Calculations on an O atom (bonded to 1 Ga and 3 Zn; 3.24 Å from the defect) at an O vacancy (charge +2; the missing O was bonded to 1 In and 3 Zn; nearest metals Zn at 2.2 Å, In at 2.4 Å, Zn at 2.8 Å, Ga at 3.0 Å and Zn at 3.0 Å) in amorphous In-Ga-Zn-O (In:Ga:Zn = 1:3:6) with LAK on r2SCAN geometries (remark: such values missed their lab check; a learned potential made the glass) yield a ¹⁷O quadrupole coupling constant (C_Q) of 2.33 MHz.
Calculations on Be at the C position in 4H-SiC (on the quasi-cubic site of C, net spin 3 μB at charge +1 and 2 μB at charge 0) with HISS (remark: one charge is never the lowest (negative U); the same atoms are lower as another defect; the spin is unsure; from an extrapolated curve; such barriers missed their lab check, and real ones can be far lower) yield an electron capture barrier E_b (classical, CCD, initial charge state q = +1) of 1.32 eV.